Calculated properties

At the r²SCAN level, orthorhombic ordered Ga0.8Al0.2Sb (Imm2) shows a cell parameter a of 4.355 Å, a unit cell dimension b of 21.71 Å, a c of 6.127 Å, a theoretical density of 5.243 g/cm³, a mean NN distance of 2.656 Å and a d_min(Sb–first shell) of 2.655 Å.

At the HSE06 level, hexagonal InScS2 (P6_3/mmc) shows a cell parameter a of 3.738 Å, a c of 14.94 Å, a theoretical density of 4.113 g/cm³ and a mean NN distance of 2.731 Å.

At the r²SCAN level, cubic GaCo2Ge (Fm-3m) shows a cell parameter a of 5.734 Å, a theoretical density of 9.166 g/cm³, a mean NN distance of 2.483 Å, a d_min(Co–first shell) of 2.483 Å and a longest Co bond length in the first coordination shell of 2.483 Å.

According to r2SCAN+D3(BJ), trigonal Pt3Se4Te2 (P3m1) has a cell parameter a of 3.850 Å, a c of 15.36 Å, a theoretical density of 9.740 g/cm³, a mean NN distance of 2.574 Å, a d_min(Se–first shell) of 2.541 Å and a longest Se bond length in the first coordination shell of 2.568 Å.

At the HSE06 level, Mg2AsP7 (P1) shows a cell parameter a of 5.136 Å, a unit cell dimension b of 5.200 Å, a c of 7.602 Å, a theoretical density of 2.814 g/cm³, a mean NN distance of 2.278 Å and a d_min(As–first shell) of 2.291 Å.

According to r²SCAN, Ti2RuZn (P4/mmm) (-2% uniaxial strain along [001]) has a cell parameter a of 3.107 Å, a c of 6.094 Å, a theoretical density of 7.401 g/cm³, a mean NN distance of 2.663 Å, a d_min(Zn–first shell) of 2.695 Å and a longest Zn bond length in the first coordination shell of 2.695 Å.

According to r²SCAN, rhombohedral Rh3La2Ge (R-3m) has a cell parameter a of 5.729 Å, a c of 12.01 Å, a theoretical density of 9.616 g/cm³, a mean NN distance of 2.709 Å, a d_min(La–first shell) of 2.932 Å and a longest La bond length in the first coordination shell of 3.412 Å.

At the r²SCAN level, AlSiP (P3m1) (-4.5% biaxial strain in the (0001) plane) shows a cell parameter a of 3.686 Å, a c of 9.731 Å, a theoretical density of 2.496 g/cm³, a mean NN distance of 2.295 Å, a d_min(Si–first shell) of 2.271 Å and a longest Si bond length in the first coordination shell of 2.470 Å.